DFT results

We ran r2SCAN+rVV10 with HSE06 band edges on the rhombohedral Y2C (10-14)/tetragonal K2MgH4 (001) contact (remark: this method failed a lab check: a barrier's change between two metals on one substrate) and found that its electron injection barrier is 1.07 eV and its hole injection barrier is 3.53 eV.

We ran r2SCAN+rVV10 with HSE06 band edges on the cubic LuMg (110)/hexagonal ZnO (11-20) contact (remark: this method failed a lab check: a barrier's change between two metals on one substrate) and found that its electron injection barrier is -0.06 eV and its hole injection barrier is 2.58 eV.

When the hexagonal Hf (10-11)/tetragonal CdAs2 (110) contact is calculated with r2SCAN+rVV10 with HSE06 band edges (remark: this method failed a lab check: a barrier's change between two metals on one substrate), the electron injection barrier is 0.17 eV and the hole injection barrier is 0.74 eV.

When the C (110) (diamond type)/Pd (111) interface is calculated with r2SCAN+rVV10 with HSE06 band edges, the electron injection barrier is 3.94 eV.

We ran r2SCAN+rVV10 with HSE06 band edges on the hexagonal YSi2 (10-10)/PbFCl-type LaSF (001) contact (remark: this method failed a lab check: a barrier's change between two metals on one substrate) and found that its electron injection barrier is 0.00 eV and its hole injection barrier is 2.36 eV.

We ran r2SCAN with HSE06 band edges on WSi2 on ZnS(110) (remark: this method failed a lab check: a barrier's change between two contacts on one III–V crystal; this method failed a lab check: a barrier's change between two nitrides or other such compounds on Si or Ge) and found that its electron injection barrier is 1.47 eV and its hole injection barrier is 1.88 eV.

We ran r2SCAN+rVV10 with HSE06 band edges on the rhombohedral SrSn2As2 (0001)/cubic AlSb (111)B contact (remark: this method failed a lab check: a barrier's change between two metals on one substrate) and found that its electron injection barrier is 0.93 eV and its hole injection barrier is 0.63 eV.

When a Zn contact to ZnO (0001) is calculated with r2SCAN with HSE06 band edges (remark: this method failed its lab check), the electron injection barrier is -0.02 eV and the hole injection barrier is 2.52 eV.

We ran r2SCAN with hybrid band edges on Ti0.6Ca0.4O1.6/4H-SiC (remark: a learned potential made the glass; this method failed a lab check: barrier for electrons) and found that its Ec(Ti0.6Ca0.4O1.6) - Ec(4H-SiC) is -0.069 eV.

We ran r2SCAN with HSE06 band edges on an YIr contact to CdS (000-1) (remark: this method failed its lab check) and found that its electron injection barrier is 0.48 eV and its hole injection barrier is 1.68 eV.

We ran r2SCAN+rVV10 with HSE06 band edges on the rock-salt ThGe (100)/monoclinic MgWO4 (010) contact (remark: this method failed a lab check: a barrier's change between two metals on one substrate) and found that its electron injection barrier is 0.31 eV and its hole injection barrier is 4.50 eV.

We ran r2SCAN with HSE06 band edges on a Rh contact to CdS (000-1) (remark: this method failed a lab check: a barrier's change between two contacts on one III–V crystal; this method failed a lab check: a barrier's change between two nitrides or other such compounds on Si or Ge) and found that its electron injection barrier is 0.74 eV and its hole injection barrier is 1.42 eV. Measurements on Rh on CdS find a Schottky barrier for electrons of 0.75 eV (n-type, in hydrogen atmosphere).

When Na(110) on ZrO2(101) (tetragonal zirconia structure) is calculated with r2SCAN+rVV10 with HSE06 band edges, the electron injection barrier is 0.53 eV.

We ran r2SCAN+rVV10 with HSE06 band edges on R-3m Sb(0001) on I-42m Cu2CdGeTe4(110) (remark: this method failed a lab check: a barrier's change between two metals on one substrate) and found that its electron injection barrier is -0.04 eV and its hole injection barrier is 0.56 eV.

When I4/mcm CuAl2(110) on I-42d CdGeAs2(110) is calculated with r2SCAN+rVV10 with HSE06 band edges (remark: this method failed a lab check: a barrier's change between two metals on one substrate), the electron injection barrier is -0.20 eV and the hole injection barrier is 0.65 eV.

We ran r2SCAN with HSE06 band edges on a LaGa2 contact to GaN (0001) (remark: this method failed its lab check) and found that its electron injection barrier is 0.31 eV and its hole injection barrier is 2.84 eV.

We ran r2SCAN+rVV10 with HSE06 band edges on Cmc21 MoP2(010) on I41/a ZrGeO4(001) (remark: this method failed a lab check: a barrier's change between two metals on one substrate) and found that its electron injection barrier is 1.34 eV and its hole injection barrier is 4.48 eV.

We ran r2SCAN with HSE06 band edges on a NiSi contact to GaAs (110) (remark: this method failed a lab check: a barrier's change between two contacts on one III–V crystal; this method failed a lab check: a barrier's change between two nitrides or other such compounds on Si or Ge) and found that its electron injection barrier is 0.60 eV and its hole injection barrier is 0.63 eV.

When a La5Si3 contact to Si (111), with Ge segregation is calculated with r2SCAN with HSE06 band edges (remark: this method failed its lab check), the electron injection barrier is 0.40 eV and the hole injection barrier is 0.72 eV.

We ran r2SCAN with HSE06 band edges on Cr3Si on InGaP2(001) (remark: this method failed a lab check: a barrier's change between two contacts on one III–V crystal; this method failed a lab check: a barrier's change between two nitrides or other such compounds on Si or Ge) and found that its electron injection barrier is 0.94 eV and its hole injection barrier is 0.79 eV.

We ran r2SCAN with HSE06 band edges on Lu3Si5 on CdTe(001) (remark: this method failed a lab check: a barrier's change between two contacts on one III–V crystal; this method failed a lab check: a barrier's change between two nitrides or other such compounds on Si or Ge) and found that its electron injection barrier is 0.29 eV and its hole injection barrier is 0.96 eV.

We ran r2SCAN with HSE06 band edges on a PdSn contact to BAs (110) (remark: this method failed its lab check) and found that its electron injection barrier is 1.41 eV and its hole injection barrier is 0.35 eV.

We ran r2SCAN+rVV10 with HSE06 band edges on the zircon-type ScPO4 (100)/Mo (110) interface and found that its electron injection barrier is 1.92 eV.

When a Ta3B4 contact to O-terminated diamond (111) is calculated with r2SCAN with HSE06 band edges (remark: this method failed its lab check), the electron injection barrier is 3.58 eV and the hole injection barrier is 1.72 eV.

When Bi_Si at the NiSi2(110)/Si(110) interface (1.59 × 10¹⁴ atoms per square centimeter) is calculated with DFT-HSE06 (remark: an idealized interface; the same calculation in r2SCAN failed its lab check), the electron Schottky barrier height is 0.36 eV and the hole Schottky barrier height is 0.79 eV.

We ran r2SCAN+rVV10 with HSE06 band edges on Ir(111) on Nb2O5(100) (B-type pentoxide structure) and found that its electron injection barrier is 0.76 eV.

We ran r2SCAN with HSE06 band edges on Re on diamond(001) (remark: this method failed its lab check) and found that its electron injection barrier is 4.26 eV and its hole injection barrier is 1.04 eV.

When Ti0.8Al0.2O1.9/InGaAs2 is calculated with r2SCAN with hybrid band edges (remark: a learned potential made the glass; this method failed its lab check), the Ec(Ti0.8Al0.2O1.9) - Ec(InGaAs2) is 1.65 eV and the Ev(InGaAs2) - Ev(Ti0.8Al0.2O1.9) is 2.548 eV.

We ran r2SCAN+rVV10 with HSE06 band edges on the cubic MgPd (110)/tetragonal Si3Ge (112) [diamond structure (110)] contact (remark: this method failed a lab check: a barrier's change between two metals on one substrate) and found that its electron injection barrier is 0.49 eV and its hole injection barrier is 0.34 eV.

We ran DFT-r2SCAN on Er3Si5(0001)/Si(111), Cl interstitial at the interface (1.3 × 10¹⁴ atoms per square centimeter) (remark: another sort of site lies lower; a lone dopant may differ; an idealized interface; this method failed its lab check) and found that its electron Schottky barrier height is 0.13 eV and its hole Schottky barrier height is 0.65 eV.

We ran r2SCAN+rVV10 with HSE06 band edges on the cubic AuZn (100)/monoclinic Sc2Si2O7 (010) contact (remark: this method failed a lab check: a barrier's change between two metals on one substrate) and found that its electron injection barrier is 1.71 eV and its hole injection barrier is 4.68 eV.

When the β-YF3-type YF3 (001)/Al (001) interface is calculated with r2SCAN+rVV10 with HSE06 band edges, the electron injection barrier is 3.54 eV.